Task: estimate the PET-MAD-S 1.6 (machine-learned potential) result for YPdHg [P-62m].
Answer: bulk modulus B0 86 GPa

Q: What does HISS give for LaMnSbO6 [P312] (+2% biaxial strain in the (0001) plane, other dimensions held)?
A: The largest on-site spin moment is 2.857 Bohr magnetons.

Q: What does MS2 give for CS2 [P42/mnm]?
A: The computed E_gap is 3.4 eV.

Q: What does SevenNet-l3i5 (machine-learned potential) give for CuAgSn6 [R-3]?
A: The second-order elastic constant C44 is 5.95 GPa, the νH is 0.444, the longitudinal wave velocity of the polycrystalline aggregate is 2.829 km s⁻¹, the vt (polycrystal) is 0.899 km s⁻¹ and the elastic Debye temperature θD is 103.8 K.

Task: estimate the DFT-PBEsol result for SrPdCuZn [R3m].
Answer: bulk modulus B0 57 GPa

Q: What does PET-MAD-S 1.6 (machine-learned potential) give for Sn4Ge2S3Te3 [P2/m] (at 1.5 GPa)?
A: The atomic volume is 27 A^3/atom.

Q: What does AM05 give for Ca3RhO6 [Fm-3m]?
A: The DOS within ~0.2 eV of EF is 0.713 states/eV per atom.

Task: estimate the DFT-r2SCAN result for Na3Sc3Ga2N6 [P-6] (+0.8% biaxial strain in the (0001) plane).
Answer: atomic volume 14 A^3/atom

Q: What does PBEsol+D3 give for Rb2CaMgSb2 [P-4m2] (+1% uniaxial strain along [001], other dimensions held)?
A: The computed E_gap is 1.1 eV.

Task: estimate the PBEsol+DMFT result for IrCoAl2 [P4/mmm].
Answer: largest paramagnetic-state d-shell local moment at long times 0.222 Bohr magnetons, maximum equal-time d-shell moment 1.338 Bohr magnetons and m*/m_band 1.447

Task: estimate the DFT-PBEsol result for Fe3Pd8 [C2/m] (remark: without LO-TO splitting).
Answer: ω_max(Γ) 224 cm-1

Experiment gives Kr (solid, Fm-3m) at ambient pressure a band gap of 11.6 eV (single crystal).
Q: What does HSE06+D3 give for Kr [Fm-3m] (at 4 GPa)?
A: The computed E_gap is 9.0 eV.